Simulation summary

Formula & Symmetry & Theory & Mixing energy relative to Rb2NaLiTe2 and Rb2AgLiTe2 in the P-4m2 structure [meV per atom] \\
\hline
Rb4NaAgLi2Te4 & I-42m, No. 121 & hybrid DFT (HSE06) & 2.178 \\